Computed values

ThRhPd2 [Pmma], spin-unpolarized
functional: r2SCAN+rVV10
mass density: 12.78 g/cc
E_coh per atom: 6.14 eV atom⁻¹
density of states at the Fermi energy: 0.549 per eV per atom

Mg4NiO5 [P-3m1], temperature: 300
functional: Boltzmann equation in r2SCAN+U
r2SCAN+U BTE mode-averaged phonon linewidth normalized by frequency at 300 K: 0.87 %

L10 NiPt [P4/mmm], (001) surface
functional: r2SCAN
electron work function: 4.24 eV

Cu2Ge2AsP3 [Pmn21], start: r²SCAN
functional: G₀W₀@r2SCAN
G0W0 quasiparticle lifetime of electrons 2 eV above the Fermi level: 16.2 fs
G0W0 electron inelastic scattering length at 2 eV: 7.5 nm
G0W0 hole lifetime at 2 eV: 3.1 fs
inelastic mean free path (IMFP) of 2 eV holes from G₀W₀: 0.9 nm
G0W0 electron inelastic scattering length at 5 eV: 1.3 nm

Cu4Al4Si7P12Se4 [P1]
functional: HSE06
volume per atom: 19.4 Å³/atom

LuTiN2 [P4/nmm]
functional: r2SCAN+rVV10
intermediate-to-maximum principal plasma frequency ratio: 1
solar absorptance of a flat surface: 53 %
visible light transmittance of a film 10 nm thick: 62 %
−ε1/ε2 at 633 nm: 0.00
reflectance at 633 nm: 30 %
polarization contrast in reflectance at 633 nm: 19 points

PtTe4 [P4/m]
functional: r2SCAN
intermediate-to-maximum principal plasma frequency ratio: 0.56
solar absorptance of a flat surface: 24 %
visible light transmittance of a film 10 nm thick: 21 %
−ε1/ε2 at 633 nm: 0.76
reflectance at 633 nm: 76 %
polarization contrast in reflectance at 633 nm: 23 points

CdZnInSbTe2 [Pmn21]
functional: HSE06
computed band gap: 1.07 eV

Y4Ni3ZrO14 [R-3m], temperature: 300
functional: Boltzmann equation in the hybrid HSE06
average κL at 300 K (HSE06, BTE): 3.01 W/m-K
lowest directional lattice thermal conductivity at 300 K from the Boltzmann transport equation with HSE06: 2.90 W/m-K
max/min LTC anisotropy at 300 K (DFT-HSE06 + BTE): 1.12
mean relative phonon linewidth at 300 K (BTE, HSE06): 4.14 %
HSE06 BTE fraction of phonon thermal conductivity arising from intermode tunneling at 300 K: 19.82 %

V2C [P-3m1]
functional: r2SCAN
formation energy from the elements: -0.56 eV atom⁻¹
measured: V2C (β, hexagonal, P63/mmc): formation enthalpy -147.4 kJ/mol, or -0.5092 eV/atom (298 K)

SmY2Ta3O12 [C2/c]
functional: r2SCAN
remark: 4f moments left out
net magnetization: 0.00 μB/atom

TmCrS3 [P6322]
functional: r2SCAN
volume per atom: 20.8 Å³/atom

LaThAs2 [R-3m]
functional: r2SCAN+rVV10
mass density: 7.71 g/cc
decomposition energy (negative if stable): -4 meV per atom
E_coh per atom: 5.90 eV atom⁻¹
density of states at the Fermi energy: 0.40 per eV per atom

CsInO2 [Pbca]
functional: r2SCAN
mass density: 5.50 g/cc
decomposition energy (negative if stable): 3 meV per atom
E_coh per atom: 3.87 eV atom⁻¹

Zr3SnO8 [P2]
functional: r2SCAN
conduction-band effective mass: 1.26 m0

orthorhombic SnWO4
functional: r2SCAN+U
computed smallest direct gap: 1.65 eV
measured: SnWO4 (β, P213): optical gap 2.91 eV (powder, microcubes)

LiPt2Al4 [R-3m]
functional: r2SCAN, for the best-conducting or the mean polarisation
energy of the first plasmon for the polarisation of highest conductivity or averaged over polarisations: 2.69 eV

Re8RuOs [Amm2]
functional: r2SCAN
formation energy from the elements: -0.04 eV atom⁻¹

LiGaGeSi4As2 [P3m1]
functional: r2SCAN+rVV10
bulk modulus K: 52 GPa

ScZrN2 [P63/mmc]
functional: PBEsol
mass density: 5.96 g/cc
decomposition energy (negative if stable): 66 meV per atom
density of states at the Fermi energy: 0.39 per eV per atom

MgAs2 [P41212]
functional: HSE06
computed band gap: 1.82 eV

ZnIn2SnP4 [Pmn21]
functional: G0W0 with spin-orbit coupling
computed band gap: 1.56 eV

Ti3Cu [Pm-3n]
functional: PBEsol
G-modulus: 59 GPa
elastic modulus (E): 155 GPa

RhSiSe [Pbca]
functional: HSE06
computed smallest direct gap: 1.28 eV

Bi2SnS4 [P63mc]
functional: HSE06
computed smallest direct gap: 1.12 eV

Mg2HfIr2Cu [P4/mmm]
functional: r2SCAN
mass density: 11.84 g/cc
decomposition energy (negative if stable): 55 meV per atom
E_coh per atom: 5.26 eV atom⁻¹
density of states at the Fermi energy: 0.25 per eV per atom

KCu2Se2 [I4/mmm]
functional: r2SCAN
mass density: 5.02 g/cc
decomposition energy (negative if stable): -23 meV per atom
E_coh per atom: 3.39 eV atom⁻¹
density of states at the Fermi energy: 0.52 per eV per atom

ScInS2 [R-3m]
functional: r2SCAN+rVV10
formation energy from the elements: -1.51 eV atom⁻¹

CaC [Immm]
functional: r2SCAN
volume per atom: 17.4 Å³/atom

LiInS2 [P3m1]
functional: r2SCAN
bulk modulus K: 53 GPa

GaZr4N3 [P63/mmc]
functional: r2SCAN
formation energy from the elements: -1.61 eV atom⁻¹

Na2PbNiO4 [C2/m]
functional: r2SCAN+U
bulk modulus K: 102 GPa